Ac2CrO6 (C2/c)
functional: r2SCAN
energy separation between the two highest valence bands: 0.00 eV

ordered Ba0.75Sr0.25Cl2 (I4/mmm)
functional: r2SCAN+rVV10
energy separation between the two highest valence bands: 0.00 eV

C18H12Cl3OP (P-1)
functional: r2SCAN+rVV10
energy separation between the two highest valence bands: 0.18 eV

hexagonal Tb(OH)3 (P63/m)
functional: r2SCAN
energy separation between the two highest valence bands: 0.66 eV

AgVBr6 (R-3)
functional: r2SCAN+rVV10
energy separation between the two highest valence bands: 0.00 eV

Li2BeI4 (I-42m)
functional: r2SCAN+rVV10
energy separation between the two highest valence bands: 0.13 eV

Ba2NCl (R-3m)
functional: r2SCAN+rVV10
energy separation between the two highest valence bands: 0.23 eV

(NO2)BiF6 (Cmmm)
functional: r2SCAN+rVV10
energy separation between the two highest valence bands: 0.02 eV

K8As2Te (Immm)
functional: r2SCAN+rVV10
energy separation between the two highest valence bands: 0.00 eV

2H-CuAlO2 (P63/mmc)
functional: r2SCAN
energy separation between the two highest valence bands: 0.00 eV

jalpaite Ag3CuS2
functional: r2SCAN
energy separation between the two highest valence bands: 0.29 eV

NASICON-type NaSn2(PO4)3 (R-3)
functional: r2SCAN
energy separation between the two highest valence bands: 0.00 eV

LiBaGaF6 (P312)
functional: r2SCAN
energy separation between the two highest valence bands: 0.00 eV

KSrPO4 (Pnma)
functional: r2SCAN
energy separation between the two highest valence bands: 0.00 eV

Sb4O7 (P-1)
functional: r2SCAN
energy separation between the two highest valence bands: 0.13 eV

CsTlW2O8 (P-3m1)
functional: r2SCAN
energy separation between the two highest valence bands: 0.00 eV